Simulation summary

| Formula | Symmetry | Case | Method | Remark | Result |
|---|---|---|---|---|---|
| trigonal Pt₂AuTe₃ | No. 164 | - | PET-MAD-S 1.6 (machine-learned potential) | - | elastic tensor component C11 98.77 GPa; elastic tensor component C12 56.40 GPa; elastic tensor component C13 49.30 GPa; elastic tensor component C33 70.70 GPa; elastic tensor component C44 0.29 GPa |
| MnAl | Pm-3m | (110) surface, 6.2 Å film | optB86b-vdW | doubtful: it includes the strain energy of another functional's geometry | E_surf 1.99 J/m2 |